Ag2FeGeSe4 [Pmn21, #31] / r2SCAN (remark: not the ground state) / electron band mass: 0.09 m_0
dry ice (carbon dioxide), under 4 GPa / HSE06+D3 / electron band mass: 0.74 m_0